First-principles data

Crystal, Space group, Case, Method, Remark, Result
cyclo-CCHCHCH(O)CHCH_ads at the Ir(100) surface, -, -, r2SCAN+rVV10//rev-vdW-DF2, the same calculation in rev-vdW-DF2 missed its lab check, "formation energy referenced to gas-phase H2O, CH4 and H2 5.78 eV"
alpha-aluminum(III) oxide, R-3c, "interstitial Pt (Pt_i), total magnetic moment 1 μB for q = +3 and 0 μB for q = +2", DD-r2SCAN, "the same atoms are lower as another defect; a lower electronic state was found; such barriers missed their lab check, and real ones can be far lower", "classical hole capture barrier at charge +2 from the configuration coordinate diagram 0.89 eV; non-radiative hole-capture barrier by Marcus theory, starting from charge state +2 0.64 eV"
amorphous In-Zn mixed oxide with a molar In-to-Zn ratio of 5:1, -, "O atom (of a hydroxyl; neighbours In at 2.20 Å (which has 6 O), In at 2.23 Å (6 O), In at 2.29 Å (6 O); H at 0.995 Å; 1.0 Å from the defect) at interstitial H (charge +1; as a hydroxyl; nearest metals In at 2.6 Å, In at 2.7 Å, In at 2.7 Å, In at 2.8 Å and In at 3.0 Å), 1 eV line broadening, absolute energy scale set by the measured peak of ZnO", r2SCAN with a full core hole, not checked against measurements; a learned potential made the glass, O K-edge σ_abs at peak 1 of 2 0.85 Mb; O K-edge XAS intensity at the top of peak 2 of 2 (as a cross section) 1.43 Mb
hydroxylated bixbyite Y2O3(111) (3.1 bridging OH per nm²) with adsorbed MoCl5, -, "coverage 0.52 per nm², reacted: split into MoOCl4 (with O from the surface, on Y) and Cl (on Y), 1 Mo-Cl bond opened", ωB97M-V//r2SCAN+rVV10, not checked against measurements; other products may be lower, "ΔE_ads, reactive, from the gas phase (exothermic < 0) -4.87 eV"
short-circuited Ru/wz-Al0.67Sc0.33N/Ru heterostructure with all layers (0001)-oriented, -, "8 cation planes thick, ordered alloy with zigzag chains of the rarer cation, hcp Ru strained to fit the film, abrupt single-domain model, with 1/3 N removed for each outermost cation at its top interface, polarized toward the top interface", PBEsol on r2SCAN+rVV10 geometries, not checked against measurements, electric field across the film thickness (negative when opposing the polarisation) -2.7 MV/cm
hydrolytic cleavage of the gallium–arsenic bond of the GaAs model compound GaCl2(H2O)-AsH2 by H3O⁺ in aqueous acid, -, "3 extra explicit H2O, [etchant] = 1 M, hydrolysis pathway", LC-ωPBE-D3(BJ)/SMD//B3LYP-D4, this method missed its lab check; includes the metal's uptake of water; the metal may hold too few waters, "relative Gibbs free energy of the intermediate at 25 °C (bond not yet cleaved, nothing new on the metal centre apart from water, separated reactants = 0) 22.2 kJ/mol"
oxygen interstitial close to the amorphous HfO2/amorphous Al2O3 interface, -, "1.8 Å from interface 1 in a-HfO2, coordinated by 2 Al and 1 O in the +2 charge state and by 4 Al in the -2 charge state", hybrid DFT (HSE06), one site in one model; the defect moves or rebonds away from this site; not converged with the cell's size; its depth differs with its charge; this method missed its lab check, effective correlation energy U_eff at charge state 0 1.75 eV; effective correlation energy U_eff at charge state -1 -1.03 eV
"In-Ga-Zn oxide (amorphous, 5:1:6 metal atomic ratio)", -, "Zn atom (bonded to 4 O; 2.88 Å from the defect) at interstitial H (charge +1; as a hydroxyl; nearest metals Ga at 2.4 Å, In at 2.6 Å, Zn at 2.9 Å, In at 3.1 Å and In at 3.2 Å)", LAK on r2SCAN geometries, such values missed their lab check; a learned potential made the glass, ⁶⁷Zn NMR quadrupolar coupling parameter C_Q -13.9 MHz
aqueous-phase Ge–Ge cleavage reaction of Ge(GeH3)(OH)2-GeH3 (a cluster model for Ge) with F⁻, -, "4 additional explicit water molecules, 1 M etchant, associative mechanism", ωB97M-V/SMD//B3LYP-D4, this method missed its lab check; the change with temperature is unreliable; ωB97M-V's barriers for Ge and SiGe are far above those from measured etch rates, "activation free energy at 80 °C (largest rise from the reactants or any earlier minimum) 121.2 kJ/mol; log₁₀(k_TST/s⁻¹) per bond (80 °C, [etchant] = 1 M) -5.1"
molybdenum at the Σ5 (310)[001] symmetric tilt grain boundary in bcc tungsten, -, "most stable solute configuration, Γ = 1/0.79 atoms/nm²", DFT (r2SCAN), -, distance between the molybdenum solute and its closest tungsten neighbor 2.55 Å; Bader charge of solute Mo 0.15 e; Voronoi cell volume of the Mo solute 16.9 Å3
amorphous In-Ga-Zn oxide (In:Ga:Zn = 4:1:1), -, "O atom (bonded to 2 In and 1 Ga; 3.82 Å from the defect) at an O vacancy (charge +2; the missing O was bonded to 2 In and 1 Ga; nearest metals In at 2.0 Å, Ga at 2.1 Å, In at 2.7 Å, Zn at 3.1 Å and Ga at 3.1 Å)", LAK on r2SCAN geometries, such values missed their lab check; a learned potential made the glass, C_Q(¹⁷O) 4.01 MHz
amorphous Ga-Zn mixed oxide with a molar Ga-to-Zn ratio of 2:1, -, "Zn atom (bonded to 4 O; to 3 O without the defect; 3.12 Å from the defect) at interstitial H (charge -1; as a hydroxyl; nearest metals Ga at 2.4 Å, Zn at 2.6 Å, Zn at 2.7 Å, Zn at 3.1 Å and Ga at 3.2 Å)", LAK on r2SCAN geometries, "such values missed their lab check; a learned potential made the glass; metals trap two of the electrons; the sign means little, as η is near 1", ⁶⁷Zn NMR quadrupolar coupling parameter C_Q 24.4 MHz
zirconium (Zr), P63/mmc, "vacancy-mediated Cd diffusion, occupying the Zr lattice site, associated with a missing Zr atom", DFT (r2SCAN), this method missed its lab check on differences between solutes, "activation energy for diffusion including vacancy formation, thermal equilibrium vacancies 3.04 eV; diffusion activation energy at constant vacancy concentration 0.75 eV"
initially adsorbate-free Cu(111) slab with S added at an areal density of 13.7 nm⁻², -, "recoil ejection of S from the surface, outermost S atom with 4 S-Cu bonds to the surface, recoil along the outward surface normal, 0.66 nm² cell, 0 K", r2SCAN+rVV10 on r2SCAN geometries, the same calculation in r2SCAN missed its lab check on differences between elements' cohesive energies, energy cost of removing a neutral sulfur atom with all atomic positions fixed 6.84 eV
OH on clean IrO2(110), -, associative (non-dissociative) adsorption at 0.83 nm⁻², vdW-DF2, the same calculation in r2SCAN+rVV10 missed its lab check; the thin slab distorts, adsorption energy E_ads (negative = exothermic) -3.06 eV
ferroelectric orthorhombic hafnium(IV) oxide, -, "H–H defect pair (H_i–H_i), charge -2, C1 symmetry, local vibrational mode: the 2nd highest of 6", HSE06 at r2SCAN's lattice, -, vibrational wavenumber in the harmonic approximation using a cell with 96 sites and a single k point 1612 cm⁻¹
clean β-Ga2O3(010) surface, -, "C atom (bonded to 3 H and O) of intact adsorbed MeOH, θ = 0.73 nm⁻²", r2SCAN ΔSCF on r2SCAN+rVV10 geometries, "its lab check passed, but had no case like this; the surface is metastable, as it has a lower form", binding energy E_b of the carbon 1s level with respect to the vacuum level of the surface without adsorbates (calibrated to one measured line) 292.62 eV
"partially F-exchanged H–Si(100)-(2×1), one H per dimer atom before 3.4 exchanges of H for F per nm²", -, "one impact of a neutral 25 eV Ar atom, normal incidence, b(F) = 1.44 Å and b(Si) = 1.75 Å, with F 1.5 Å above the top and Si at it, T_s = 0 K, taken at maximum projectile force", PBEsol on r2SCAN geometries, "not checked against measurements; one trajectory, not a mean", "E_pot − E_pot(slab at rest, projectile at ∞) 7.94 eV"
hexagonal lanthanum sesquioxide, -, "La-site Fe (Fe_La), total magnetic moment 6 μB for q = +1 and 5 μB for q = 0", hybrid DFT (HSE06), such energies were too low in their lab check, vertical photoluminescence energy for electron capture at charge +1 3.40 eV
single Mg adatom at an A step (with a square microfacet) of Re(0001), -, -, transition-state theory on PBEsol with r2SCAN+rVV10's prefactor, the same calculation in r2SCAN+rVV10 missed its lab check on barriers, "k_hop,down per path (T = 25 °C) 53000 s⁻¹; k_hop,down per path (T = 100 °C) 1.9e+06 s⁻¹; k_hop,down per path (T = 250 °C) 1.2e+08 s⁻¹; k_hop,down per path (T = 400 °C) 1.1e+09 s⁻¹"
substitutional B at a Si dangling-bond site with two C and one N back bonds near the nitrided SiO2/4H-SiC(11-20) interface, -, 0.7 Å into the 4H-SiC from interface 1, hybrid DFT (HSE06), one site in one model; this method missed its lab check, "A_iso(11B) of the atom with the highest spin population, q = -1 37.1 MHz"
alpha-calcium difluoride, -, interstitial Ag (Ag_i), DFT (r2SCAN), the guest may have taken a host atom's site, Bader charge of the Ag atom in charge state -1 -0.53 e
gas-phase proton-transfer reaction SiF4 + (CH3)3CNH2 → SiF3NHC(CH3)3 + HF, -, -, CCSD(T)//ωB97X-D3(BJ), -, H(products) − H(reactants) at 298 K 65.7 kJ/mol
interstitial O atom near the interface of a HfSiO4 layer on Si(001), -, "0.8 Å into the Si from interface 2, the lower (001) face of Si against HfSiO4, bonded to 2 Si at charge 0, bonded to 1 Hf + 1 Si at charge -2", TASK, one site in one model; one charge is only metastable; includes a wider rearrangement of the stack; the defect moves or rebonds away from this site; its depth differs with its charge; the same calculation in HSE06 missed its lab check, -1/-2 CTL with respect to the VBM of Si -0.32 eV
"Si(OH)F2-CH2SiH3 Si-C bond oxidation by aqueous H2O2 with F⁻, cluster model of SiC or SiCO", -, "+3 explicit H2O, [preassociated etchant] = 1 M, stepwise oxidation", PBE0-D3(BJ)/SMD//B3LYP-D4, this method missed its lab check, "reactant-complex free energy at 25 °C, referenced to the free reactants 6.7 kJ/mol; Gibbs free energy of the first transition state (Si-F bond formation) relative to the separated reactants at 25 °C 29.4 kJ/mol; ΔG for forming the first intermediate, an adduct, from the separate reactants at 25 °C 1.2 kJ/mol; TS2 free energy at 25 °C referenced to infinitely separated reactants (Si-O bond forming, 3 H transfers) 70.5 kJ/mol; G(INT2, adduct) − G(separated reactants) at 25 °C 46.1 kJ/mol; Gibbs energy of the third transition state relative to the separated reactants (C-O forms, Si-C breaks, O-O breaks and H transfer, 25 °C) 117.1 kJ/mol"
"In-Ga-Zn oxide (amorphous, 1:3:2 metal atomic ratio)", -, "O atom (bonded to 1 In, 1 Ga and 1 Zn at 1.88 to 2.08 Å), non-defective cell, melt-quench realization 8", r2SCAN with semicore states, such values missed their lab check; a learned potential made the glass, C_Q(¹⁷O) 2.89 MHz
bilayer of GaSe-type Ga2SeTe (Se-Ga-Ga-Te from the bottom) on SnSe2 midway between AbC AccA and AbC BaaB stacking, -, "stacking sequence read from the bottom up, capital letters denote anions, lattice-matched by strain", optB86b-vdW, "not checked against measurements; rough, as the gap is nearly or fully closed; sensitive to the choice of valence shells", energy relative to AbC AccA stacking 18.15 meV per unit cell; van der Waals gap (distance between facing atomic planes) 3.200 Å
the aqueous cleavage of the Mo-O bond of MoO2(OH)-OMoO2OH (a cluster model of MoO3) by HF, -, "2 further explicit waters, etchant at 1 mol/L, a path on which the metal first binds the new group", ωB97M-V/SMD//B3LYP-D4, "this method missed its lab check; the change with temperature is unreliable; the metal has fewer neighbors than in many solids, so may react far more easily than its film; the metal may hold too few waters; ωB97M-V's barriers on metals are below measured ones; forms with a further bridge, which can be much lower, were left out", "activation free energy at 80 °C (largest rise from the reactants or any earlier minimum) 46.3 kJ/mol; log₁₀(k_TST/s⁻¹) per bond (80 °C, [etchant] = 1 M) 6.0"
wurtzite GaN with Gd on 33.3% of the cation sites, -, "(0001) film at +3% biaxial strain, one quasi-random Ga32Gd16N48 cell, uniform polarization reversal through the layered hexagonal structure", DFT-PBEsol, not checked against measurements, "barrier height for polarization switching 226.9 meV per formula unit; energy of the polarization-reversed state with respect to the starting state, for a fixed dopant arrangement -0.3 meV per formula unit"
reaction in which H2O2 in water oxidizes the indium–phosphorus bond of the InP model cluster In(OH)2(H2O)-PH2, -, "stepwise oxidative pathway, 1 M etchant, 4 added explicit waters", LC-ωPBE-D3(BJ)/SMD//B3LYP-D4, "this method missed its lab check; the change with temperature is unreliable; B3LYP-D4 and ωB97M-V disagree, so the saddle may be misplaced; the metal has fewer neighbors than in many solids, so may react far more easily than its film; the metal may hold too few waters; ωB97M-V's barriers on metals are below measured ones", "log₁₀(k_TST/s⁻¹) per bond (80 °C, [etchant] = 1 M) -7.3"
ordered Hf0.5Zr0.5O2, P21, "Zr-site Ag (Ag_Zr), ordered compound, μ_i set to the pure elements", r2SCAN with HSE06 band edges, not checked against measurements, defect formation energy E^f for a mid-gap Fermi level 10.49 eV; lowest-formation-energy charge state at midgap -2 e
4H-SiC, P63mc, "Na on Si's site, 4H polytype, quasi-cubic (k) Si site, charge -3", r2SCAN + T-matrix, not checked against measurements; the defect's scattering is probably a little low; a charged defect's resonance can depend on the cell's size, "first (lowest) phonon-scattering resonance frequency, from phase shifts, whether sharp or broad 6.1 THz"